Computed values

Crystal & System & Method & Remark & Result \\
\hline
isolated neutral Co–Cs atom pair & lowest state found, E(AB) − E(A) − E(B) & scalar-relativistic MP2 & not checked against measurements & energy relative to the separated atoms at R = 1 Å 150.6 eV; energy relative to the separated atoms at R = 1.1 Å 92.11 eV; energy relative to the separated atoms at R = 1.2 Å 56.58 eV; energy relative to the separated atoms at R = 2.2 Å 0.260 eV; energy relative to the separated atoms at R = 2.4 Å -0.390 eV \\
amorphous multicomponent oxide with In, Ga and Zn cations in a mole ratio of 3:1:2 & Ga atom (bonded to 5 O at 1.90 to 2.14 Å), undefected host, quenched structure no. 5 & r²SCAN with semicore states & such values missed their lab check; a learned potential made the glass & NQCC C_Q for Ga-71 35.4 MHz \\
unmodified gold (111) & ordered monolayer of the thiol C6HF5S (R-SH → RS* + ½ H2, R = pentafluorophenyl), 2.75 molecules/nm², 1 per cell & rev-vdW-DF2 & this kind of calculation missed its lab check; without the metal adatoms that real thiolates bind; such tilts were far too large; without the herringbone reconstruction & off-normal tilt of the molecular chains 47 ° \\
gas-phase dissociative electron attachment e⁻ + SnMe3(NCO) → SnMe2(NCO) + CH3⁻ & - & ωB97M-V//ωB97X-D3(BJ) & not checked against measurements & thermochemical threshold E$_{th}$(0 K) 2.91 eV \\
reaction AlH2(iPr-amd)* → AlH2* + iPr-amd* on Al-terminated θ-CuAl2(001) & iPr-amd: N,N'-diisopropylacetamidinate & harmonic transition-state theory on RPBE//rev-vdW-DF2 & the barrier may be too low, as DFT didn't follow the whole path; DFT didn't follow the whole path; the reactant is unbound in this method, so this means little & decadic logarithm of the forward rate coefficient in s⁻¹ at 200 °C 8.0; decadic logarithm of the forward rate coefficient in s⁻¹ at 300 °C 9.1; decadic logarithm of the forward rate coefficient in s⁻¹ at 400 °C 9.9 \\
TaN(001)/a-SiO$_{2}$/TaN(001) MIM structure with 4.0 added oxygen atoms per nm² & O atom (bonded to 2 Si at 1.70 Å and 1 Ta at 2.72 Å; 2.6 Å into the amorphous SiO2 from the electrode's outer plane) in a stack & LAK ΔSCF on r²SCAN geometries & atoms' shifts narrowly missed their lab check; one small model of the interface; the shift's zero is unsure by a few tenths of an eV & O 1s core-electron binding energy shift (ΔCEBE), zeroed at the mean for amorphous SiO$_{2}$ lying 3 to 5.5 Å from the metal 0.34 eV \\
NiSi$_{2}$ & close-packed A-step edge (square microfacet) on the (111) face, fluorite-type, no reconstruction, one-trilayer-high step from the (223) vicinal surface, 15.4 Å wide terraces with full Si-Ni-Si termination, edge termination ranked third in stability by PBEsol at the midpoint of the chemical potential range, minimum coordination number 4 (on Ni), Si-deficient by 1 atom per period with respect to the crystal and its terraces & PBEsol & - & reduction in step energy per period due to relaxation 179 meV; total coordination deficit per step period relative to the terraces (r$_{cut}$ = 2.80 Å) 2.67; repeat distance along the step 3.81 angstrom; step height h 3.11 angstrom \\
m-HfO$_{2}$ & O$_{\mathrm{i}}$, charge +1, spin 1/2, about C1 symmetry, nucleus: O with 3 Hf at 2.07 to 2.13 Å and 1 O at 2.20 Å, 2.2 Å from the atom with the most spin & PBEsol on HSE06 geometries & - & isotropic part of the ¹⁷O hyperfine tensor -22.8 MHz; anisotropic ¹⁷O hyperfine coupling constant b (A∥ = a + 2b) -32.9 MHz; electric quadrupole interaction constant eQV_zz/h of O-17 -2.26 MHz; ∫(ρ↑ − ρ↓) dV over the atom's Voronoi cell 0.207 electrons \\
gaseous IrH(CO)4 & name: tetracarbonylhydridoiridium & binary-encounter-Bethe (BEB) theory on Hartree-Fock orbitals with an ωB97M-V threshold & not checked against measurements; Hartree-Fock's electronic state may differ from DFT's & total electron impact ionisation cross-section at 70 eV 15.2 Å²; total electron impact ionisation cross-section at 100 eV 15.5 Å²; total electron impact ionisation cross-section at 200 eV 13.2 Å²; total electron impact ionisation cross-section at 500 eV 8.25 Å²; total electron impact ionisation cross-section at 1000 eV 5.13 Å² \\
wurtzite GaN doped with 8.33% B on the cation sites & (0001) film, ε$_{xx}$ = ε$_{yy}$ = -3%, single SQS cell (Ga$_{44}$B$_{4}$N$_{48}$) & PBEsol & not checked against measurements & c-axis longitudinal speed of sound under open-circuit conditions 8.46 km/s \\
iPrOH adsorbed on hydroxylated hexagonal La2O3(0001), with 10.0 OH per nm² & coverage 0.83 per nm², intact & r²SCAN+rVV10 & one of several forms of this termination; the surface is metastable, as it has a lower form & adsorption-induced deformation energy of the surface 0.29 eV; adsorbate strain energy (distortion/interaction analysis) 0.29 eV; interaction energy of the deformed adsorbate and surface -1.77 eV; ΔE$_{c}$,nl on adsorption (nonlocal dispersion term) -0.31 eV \\
*Al(CH$_{3}$)$_{2}$BrCl → *Al(CH$_{3}$)BrCl + *CH$_{3}$ on the Al-terminated (110) facet of Al$_{3}$Ti & - & harmonic transition-state theory on rev-vdW-DF2 & this method missed its lab check on barriers & decadic logarithm of the forward rate coefficient in s⁻¹ at 200 °C 2.2; decadic logarithm of the forward rate coefficient in s⁻¹ at 300 °C 3.8; decadic logarithm of the forward rate coefficient in s⁻¹ at 400 °C 5.0; log10 of the reverse rate coefficient in s⁻¹ per surface site at 300 °C, for unit coverages of the reacting species 0.3 \\
H_i at the (011) twin boundary in NiSi (MnP structure) & number of solute atoms per unit GB area = 1.51 nm⁻² & r2SCAN & - & minimum H-Ni internuclear distance 1.66 angstrom; minimum H-Si internuclear distance 1.84 angstrom; QTAIM (Bader) atomic charge of the H solute -0.31 e; change in grain boundary normal expansion with respect to the clean boundary 0.05 angstrom \\
gas-phase dissociation MoCp2(NH2)2 → MoCp2(NH2) + NH2 & - & r²SCAN-D4//ωB97X-D3(BJ) & not checked against measurements & BDE(0 K) 2.01 eV \\
bare TiN(100) & reaction CHO2* → CHO* + O* at a full inhibitor layer of HCOOH (bound by HCOOH → CHO2* + ½ H2; 5.6 per nm²), 1.78 nm² cell & transition-state theory on r²SCAN+rVV10 & this method missed its lab check on layers' densities and losses; the product can fall back, so it assumes a further step that takes 1 s; the products may lie far above their lowest places; with estimated vibrations & base-10 logarithm of the per-site net rate in s⁻¹ at 150 °C, assuming no competing reactions -26.3; base-10 logarithm of the per-site net rate in s⁻¹ at 250 °C, assuming no competing reactions -21.4; base-10 logarithm of the per-site net rate in s⁻¹ at 350 °C, assuming no competing reactions -18.0; base-10 logarithm of the per-site net rate in s⁻¹ at 450 °C, assuming no competing reactions -15.6 \\
gallium zinc oxide (amorphous, 1 Ga per 1 Zn) & Zn atom (bonded to 4 O; 3.70 Å from the defect) at an O vacancy holding two H (charge +2; as one H on metal and a hydroxyl; the missing O was bonded to 2 Ga and 1 Zn; nearest metals Ga at 1.7 Å, Ga at 2.1 Å, Zn at 2.2 Å, Zn at 3.3 Å and Zn at 3.5 Å) & r2SCAN & such values missed their lab check; a learned potential made the glass & ⁶⁷Zn quadrupole coupling C_Q (eQV_zz/h) 23.8 MHz; asymmetry η$_{Q}$ of the quadrupole coupling tensor 0.73 \\
TaCl$_{5}$/Si(100)-(2×1) with OH and H on opposite ends of each dimer and every OH on the same side of the row & molecular adsorption, coverage 0.85 nm⁻² & r²SCAN+rVV10 & - & net Bader charge of the adsorbate -0.12 e; VL shift upon adsorption 0.70 eV \\
ion-pair production in the gas phase (e + InH$_{2}$(NH$_{3}$) → InH(NH$_{3}$)⁺ + H⁻ + e) & - & B2GP-PLYP-D3(BJ)//ωB97X-D3(BJ) & not checked against measurements & thermochemical threshold E$_{th}$(0 K) 7.91 eV \\
Si-N bond-breaking reaction in wet etching of silicon nitride by aqueous HF plus H$_{3}$O⁺ (cluster model Si(NH$_{2}$)F$_{2}$-NH$_{2}$) & explicit solvation by 3 extra waters, 1 molar etchant in preassociated form, associative channel & PBE0-D3(BJ)/SMD//B3LYP-D4 & this method missed its lab check & relative Gibbs energy of the pre-reactive complex (25 °C, separated reactants as zero) 10.1 kJ/mol; Gibbs free energy of the first intermediate (adduct) relative to the separated reactants at 25 °C -54.7 kJ/mol; Gibbs free energy of the second intermediate (adduct) relative to the separated reactants at 25 °C -57.4 kJ/mol; relative free energy ΔG of the adduct INT3 at 25 °C with the separated reactants as reference -82.8 kJ/mol; ΔG(TS3, Si–O formation) vs. separated reactants at 25 °C -72.6 kJ/mol; ΔG for forming the fourth intermediate, an adduct, from the isolated reactants at 25 °C -131.1 kJ/mol \\
Al in place of Hf paired with a vacancy of O at the 180° domain wall on (100) in polar orthorhombic (Pca21) Hf0.5Zr0.5O2 & with the tetragonal pattern kept and the polar layers in register, cations ordered in planes that alternate along c, charge +1, defect at (0, 0, 0) and (0.25, -0.25, 0.25) of the non-polar parent's cell, 3-fold O site, one defect per 51 Å² of wall & r²SCAN+rVV10 & not checked against measurements; the defect partly reverses its neighbours; the defect changes its form as the wall passes; uncorrected for its images' field, which can attract the wall & magnitude of the defect energy difference between the two domains 0.457 eV \\
amorphous Ga-Zn oxide (Ga:Zn = 1:5) & Zn atom (bonded to 4 O at 1.89 to 2.03 Å), defect-free, quenched sample 1 & r²SCAN with semicore states & such values missed their lab check; a learned potential made the glass & ⁶⁷Zn quadrupole coupling C_Q (eQV_zz/h) -6.0 MHz \\
the gas-phase reaction GeH3(NHMe) → GeH4 + HN=CH2 & - & transition-state theory on ωB97M(2)//PBE0-D3(BJ) & not checked against measurements & log10 of the HPL rate constant k∞ in s⁻¹ at 200 °C -26.2; log10 of the HPL rate constant k∞ in s⁻¹ at 300 °C -19.4; log10 of the HPL rate constant k∞ in s⁻¹ at 400 °C -14.5 \\
elementary step CCHCHC(CH)CHC* + * → CCHCHC(C)CHC* + H* on Ru(0001) & - & RPBE//rev-vdW-DF2 & not checked against measurements & ΔE$_{rxn}$ (species adsorbed separately) -0.19 eV \\
bare Co(0001) slab & reaction MoO2Br2 → MoO2Br* + Br*, cell footprint 0.84 nm², gas pressure set to 10 Pa & transition-state theory on rev-vdW-DF2//r²SCAN+rVV10 & this method missed its lab check on sticking probabilities; the adsorbed molecule has a nearly broken bond & lg(r$_{f}$ / s⁻¹) per site, reverse reaction excluded, T = 250 °C 4.1 \\